Simulation summary

1. gas-phase dissociation HfCpF2⁻ → HfCpF⁻ + F: ωB97M-V//ωB97X-D3(BJ) (remark: not checked against measurements) ΔE of dissociation at 0 K 6.63 eV
2. (100)-(2×1) Si₀.₅Ge₀.₅ with one F on each dimer atom, etch step (*Ge)2(*SiF)GeF + F(g) → (*Ge)2GeF2 + *SiF• (F• breaking the Ge-Si dimer bond, from the Ge side), surface unit cell of 1.22 nm²: HSE06-D3(BJ)//r2SCAN+rVV10 (remark: not checked against measurements; one random arrangement of the alloy) reaction energy from the separated reactants to the product -3.03 eV
3. bare W(110), reaction CHO2* → H* + CO2 at a full inhibitor layer of HCOOH (bound by HCOOH → CHO2* + ½ H2; 7.4 per nm²), 1.48 nm² cell: r2SCAN+rVV10 (remark: this method missed its lab check on layers' densities and losses) reaction energy to the adsorbed products 0.35 eV, E_rxn, separated final state 1.93 eV, desorption energy of the gaseous by-product 1.59 eV
4. Ge_Ni defect 4.2 Å beneath the Al/Ni-terminated (110) surface of NiAl: BEEF-vdW on rescaled rev-vdW-DF2 geometries (remark: the same calculation in rev-vdW-DF2 missed its lab check on pure metals) incorporation energy of Ge in place of Ni with respect to crystalline Ge and ferromagnetic crystalline Ni 2.49 eV
5. gas-phase dissociation AlMe2(PH3)⁺ → AlMe(PH3)⁺ + CH3: ωB97M-V//ωB97X-D3(BJ) (remark: not checked against measurements) ΔE of dissociation at 0 K 3.65 eV
6. gas-phase reaction Ru(Me-amd)2(CO)2 → Ru(Me-amd)2(CO) + CO, Me-amd: N,N'-dimethylacetamidinato: ωB97M-V//PBE0-D3(BJ) (remark: this method missed its lab check) enthalpy of bond dissociation at 298 K 162.8 kJ mol⁻¹, ΔGr at 298 K and 1 bar 114 kJ mol⁻¹, ΔGr at 500 K and 1 bar 79 kJ mol⁻¹, ΔGr at 700 K and 1 bar 45 kJ mol⁻¹
7. gas-phase reaction SiH3(NHiPr) → SiH4 + HN=CMe2: r2SCAN-D4//PBE0-D3(BJ) (remark: not checked against measurements) enthalpy of reaction at 298 K 118.5 kJ mol⁻¹
8. amorphous SiO₂ with a methylated surface, used as a model of SiOCH, having 2.8 Si-CH₃ and 1.4 OH per square nanometer, reaction O-H* + TiI4 → O-TiI3* + HI, supercell area 1.45 nm², p_gas = 10 Pa: transition-state theory on rev-vdW-DF2//r2SCAN+rVV10 (remark: this method missed its lab check on sticking probabilities; one patch of a glass that a learned potential made; the slab may have a lower form) log₁₀ of the net reaction rate per surface site (s⁻¹) at 150 °C, side reactions ignored 0.1, log₁₀ of the net reaction rate per surface site (s⁻¹) at 250 °C, side reactions ignored -0.2, log₁₀ of the net reaction rate per surface site (s⁻¹) at 350 °C, side reactions ignored -0.4, log₁₀ of the net reaction rate per surface site (s⁻¹) at 450 °C, side reactions ignored -0.4
9. Pt2Si (I4/mmm), interstitial Pt: LAK + defect scattering theory (remark: not checked against measurements; may depend on the cell's size; spin-orbit coupling would change it) Δρ0,avg/c in the dilute limit 14.2 μΩ cm per at.%
10. vacuum-separated Hf₀.₅Zr₀.₅O₂ (010) slab containing 12 cation layers and constructed from the monoclinic structure (space group P21/c), layered order with Hf and Zr each on every other plane, no surface passivation: r2SCAN+rVV10 (remark: this method missed its lab check) deviation of the cation interplanar spacing d_7,8 from its bulk value (planes indexed from the higher-vacuum-level surface) 0.0 %, deviation of the cation interplanar spacing d_8,9 from its bulk value (planes indexed from the higher-vacuum-level surface) 0.2 %, deviation of the cation interplanar spacing d_9,10 from its bulk value (planes indexed from the higher-vacuum-level surface) -0.4 %, deviation of the cation interplanar spacing d_10,11 from its bulk value (planes indexed from the higher-vacuum-level surface) 1.5 %, deviation of the cation interplanar spacing d_11,12 from its bulk value (planes indexed from the higher-vacuum-level surface) -7.9 %
11. Cl⁻ + AsCl₂⁺ ion-pair channel of gas-phase AsCl₃ under electron impact: r2SCAN-D4//ωB97X-D3(BJ) (remark: not checked against measurements) 0 K thermochemical threshold energy 8.26 eV
12. isolated Ru atom on a suspended pristine GaSe monolayer, adsorption configuration, supercell of 64 atoms excluding the adatom: HSE06+rVV10 on r2SCAN+rVV10 geometries top filled electronic level, measured from the vacuum level on the side where the atom sits -4.65 eV, LUMO level, with the atom-side vacuum level as zero -3.45 eV
13. amorphous In-Ga-Zn-O (In:Ga:Zn = 4:2:3), Zn atom (bonded to 4 O at 1.93 to 2.06 Å), quenched, defect-free, sample ID 4: r2SCAN with semicore states (remark: such values missed their lab check; a learned potential made the glass) ⁶⁷Zn quadrupole coupling constant (C_Q) 24.2 MHz
14. non-crystalline InGaZnO₄, O atom (bonded to 3 In and 1 Zn; 3.51 Å from the defect) at an O vacancy (charge 0; the missing O was bonded to 2 In and 1 Zn; nearest metals In at 1.8 Å, In at 1.8 Å, Zn at 2.9 Å, Zn at 3.4 Å and Ga at 3.6 Å): LAK on r2SCAN geometries (remark: such values missed their lab check; a learned potential made the glass) ¹⁷O quadrupole coupling C_Q (eQV_zz/h) 0.95 MHz
15. orthorhombic (oIII, Pca2_1) ZrO₂ with 3.12% of its oxygen sites left vacant without charge compensation, (111) film, ε_biaxial = +2%, Zr₃₂O₆₂ per cell: r2SCAN+rVV10 density 5.876 g/cm³, effective IR-active phonon frequency 291 cm^-1
16. dissociation of C₆F₁₄ into CF₃CF₂CF₂CF₂CF₂CF₂ and F in the gas phase, parent molecule: perfluorohexane: ωB97M-V//ωB97X-D3(BJ) (remark: not checked against measurements) ΔE_diss(0 K) 5.31 eV
17. magnesium- and titanium-codoped wurtzite AlN, with 16.7% and 16.7% of cation sites occupied, respectively, (0001) film, 0% biaxial strain, one Al₃₂Mg₈Ti₈N₄₈ SQS: DFT-r2SCAN (remark: not checked against measurements) piezoelectrically stiffened longitudinal sound velocity along the c axis 9.40 km/s
18. m-phase ZrO₂ (P21/c) with a germanium content of 9.38% of all cations, σ = 0, single SQS configuration, Zr₂₉Ge₃O₆₄: r2SCAN+rVV10 (remark: not checked against measurements; the monoclinic phase is strongly distorted) Hill-averaged bulk modulus 198 GPa, Hill shear modulus, GH 84 GPa
19. Sn at the Σ5 (210)[001] symmetric tilt grain boundary in fcc Rh, one solute atom per 0.81 nm²: RPBE (remark: the same calculation in r2SCAN missed its lab check) impurity segregation energy from substitutional solution in bulk rhodium, energetically most favourable site (negative if bound) -0.59 eV
20. corundum (aluminum oxide), Ni interstitial (Niᵢ), minimum-energy configuration at every charge state: DFT-HSE06 (remark: the supercell may bias an open shell's anisotropy; not checked against measurements) change in charged-state formation energy at EF = VBM, q = +2, hydrostatic ΔV/V = -1.5% 279 meV, change in charged-state formation energy at EF = VBM, q = +2, hydrostatic ΔV/V = +1.5% -270 meV, change in defect formation energy at -2% biaxial strain in the (001) plane for charge state +2, with the Fermi level at the VBM 411 meV, change in defect formation energy at +2% biaxial strain in the (001) plane for charge state +2, with the Fermi level at the VBM 65 meV, E_form(ε = -1%) − E_form(ε = 0), uniaxial σ ∥ [100], q = +2, EF = EV, lowest-energy orientation 72 meV, E_form(ε = +1%) − E_form(ε = 0), uniaxial σ ∥ [100], q = +2, EF = EV, lowest-energy orientation 11 meV
21. magnesium- and titanium-codoped wurtzite GaN, with 8.33% and 8.33% of cation sites occupied, respectively, (0001) film, +2% biaxial strain, one Ga₄₀Mg₄Ti₄N₄₈ SQS: DFT-PBEsol (remark: the same calculation in r2SCAN+rVV10 missed its lab check) optical dielectric constant normal to the c-axis 6.28, ion-clamped dielectric constant parallel to c 6.48
22. CH₃C(CH)C(CH₃)CHO* + O* -> CH₃C(C)C(CH₃)CHO* + OH* on Ru (10-15): harmonic transition-state theory on r2SCAN+rVV10//rev-vdW-DF2 (remark: the same calculation in rev-vdW-DF2 missed its lab check on barriers) log10 k_fwd (s⁻¹ per site, unit coverages) at 200 °C 1.0, log10 k_fwd (s⁻¹ per site, unit coverages) at 300 °C 3.2, log10 k_fwd (s⁻¹ per site, unit coverages) at 400 °C 4.7, base-10 logarithm of the per-site reverse rate constant in s⁻¹ at 300 °C and unit coverages -0.6
23. initially clean Al(110) after adsorption of 17.8 S atoms per nm², reaction H2S(g) → S(surface) + H2(g), surface unit cell of 0.90 nm²: r2SCAN+rVV10 (remark: this method missed its lab check; a rebuilt layer, which a real surface needn't reach) mean reaction energy between zero coverage and this coverage -1.83 eV
24. Si–F bond cleavage in Si(OH)₃-F via acid hydrolysis with H₃O⁺ in water, with 3 extra explicit water molecules and 1 M etchant, via an associative route: DLPNO-CCSD(T)/CBS//B3LYP-D4 plus ωB97M-V/SMD solvation (remark: this method missed its lab check; probably too high, as the hydronium must stay beside the bond) Gibbs energy of activation at 25 °C taken as the largest increase from the reactants or any preceding minimum 109.3 kJ mol⁻¹, log10 of the reaction rate per bond in 1/s from the Eyring equation at 25 °C with 1 M etchant -6.4
25. RP Sr₄Zr₃O₁₀, fully relaxed, space group P21/c, axes of the ideal Ruddlesden-Popper cell with a ≤ b: r2SCAN+rVV10 (remark: this method missed its lab check; the Ruddlesden-Popper cell can't hold tilts that may lower it) ω_soft (E ∥ a) 120 cm^-1, frequency of the b-polarised soft phonon 120 cm^-1, soft-mode frequency along the c axis 153 cm^-1, fraction of the a-axis ionic permittivity due to the soft mode 0.18, Δε_soft/ε_ion along b 0.18, fractional soft-mode contribution to ε_ion along c 0.20
26. zircon (ZrSiO₄), H interstitial adjacent to a H interstitial (Hᵢ–Hᵢ), minimum-energy configuration at every charge state: DD-r2SCAN (remark: the pair may not be bound; not checked against measurements) ε(2+/0) − Ev 4.52 eV, pressure coefficient of the (+2/0) transition level relative to the valence band maximum -2 meV/GPa, pressure coefficient of the energy separation from the (+2/0) level up to the CBM 29 meV/GPa
27. Cl at an interstitial site in amorphous In-Zn oxide (In:Zn = 5:1 at. ratio), charge -1, as a chloride ion, with Cl bonded to In at 2.56 Å, In at 2.76 Å, In at 2.94 Å: DFT-r2SCAN (remark: a learned potential made the glass) highest harmonic wavenumber of the defect with the host atoms frozen 254 cm^-1, Bader charge on that Cl atom -0.69 e
28. clean TiN (100) facet, bis(ethylbenzene)molybdenum adsorbed on a full inhibitor layer of ethanol (bound by EtOH → C2H5O* + ½ H2; 6.7 per nm²), less one molecule per cell,, 1.78 nm² surface unit cell: rev-vdW-DF2//r2SCAN+rVV10 (remark: not checked against measurements) E_ads of the molecule (negative = bound) -0.74 eV
29. H₃O⁺-promoted hydrolysis of the Si–N bond of the Si3N4 model cluster Si(NH₂)₃-NHSi(NH₂)₃ in water, with 3 extra explicit water molecules and 1 M etchant, via an associative route: ωB97M-V/C-PCM//B3LYP-D4 (remark: this method missed its lab check; the change with temperature is unreliable; probably overstates the barrier, as another protonated group would leave first; another path, with a much lower barrier, may be taken instead; ωB97M-V's Si-N barriers are far below those from measured etch rates) log10 of the reaction rate per bond in 1/s from the Eyring equation at 80 °C with 1 M etchant 4.2, log10 of the reaction rate per bond in 1/s from the Eyring equation at 160 °C with 1 M etchant 6.0
30. yttrium-doped Hf₀.₅Zr₀.₅O₂, monoclinic P21/c polymorph, 12.5% cation-site substitution, 3.12% of O sites vacant as compensation, σ = 0, single SQS configuration, Hf₁₄Zr₁₄Y₄O₆₂: DFT-r2SCAN one third of the trace of the static dielectric tensor at fixed strain 18.5, minimum principal value of the static relative permittivity tensor at fixed strain 16.0, middle eigenvalue of the static dielectric tensor at fixed strain 19.0, greatest principal value of the static relative permittivity tensor at zero strain change 20.6
31. (111)-stacked superlattice of perovskite-structured SrTiO₃ and SrZrO₃, period of 3 + 1 cation planes, relaxed to zero stress: HSE06 on r2SCAN+rVV10 geometries (remark: not checked against measurements) ΔE vs. 0.75 SrTiO₃ (perovskite) + 0.25 SrZrO₃ (perovskite) 63.5 meV per formula unit
32. glassy Si₃N₄, reaction Si-N + HCl → Si-Cl + H-N of one molecule with one Si-N bond, for one 1.74 Å Si–N bond chosen for its low-energy transition state, attacked Si coordinated by 4 N, leaving N by 3 Si, Si–N–Si angles 91° and 124° to that bond: PBE0-D3(BJ) on r2SCAN+rVV10 geometries (remark: the same calculation in r2SCAN+rVV10 missed its lab check on reaction energies; a learned potential made the glass; the molecule falls apart with no barrier; the attacked bond doesn't fully break) net reaction energy E_rxn (reference: molecule in vacuum and empty glass matrix, negative values favorable) 1.20 eV